DFT results

r²SCAN+U predicts that Ti4O5 (space group I4/m, #87) has a bulk modulus of 180 GPa. r²SCAN+U gives BaPrCuFeO5 (space group P4mm, #99) a bulk modulus of 128 GPa. r2SCAN gives W2FeB2 (space group Immm, #71) a bulk modulus of 318 GPa. r2SCAN predicts that TiCoB (space group Pnma, #62) has a bulk modulus of 242 GPa. r²SCAN+rVV10 predicts that Mg2GeSiAs4 (space group I-4, #82) has a bulk modulus of 64 GPa. r2SCAN predicts that Tl3InSb2Te2Se4 (space group P3m1) has a bulk modulus of 39 GPa. r²SCAN+D4 predicts that Pa2Te (space group P4/nmm) has a bulk modulus of 90 GPa. r²SCAN+rVV10 predicts that La4Ru2Cl (space group R-3m, #166) has a bulk modulus of 39 GPa. r2SCAN gives Al4BiSb3 (space group R3m, #160) a bulk modulus of 53 GPa. r²SCAN+rVV10 predicts that ThVO4Br (space group Cmcm) has a bulk modulus of 105 GPa. r2SCAN predicts that Ca2TaNbO4F2 (space group Pm, #6) has a bulk modulus of 141 GPa. r²SCAN+rVV10 gives PbAs2Te4 (space group C2/m, #12) a bulk modulus of 25 GPa. r2SCAN predicts that La4YbSi3O13 (space group P63) has a bulk modulus of 124 GPa. r²SCAN+U gives SrPbCu4O4 (space group P21/c, #14) a bulk modulus of 57 GPa. r2SCAN predicts that NaY3Se4 (space group R-3m, #166) has a bulk modulus of 56 GPa. r2SCAN predicts that CsSi8H (space group P21/m) has a bulk modulus of 63 GPa.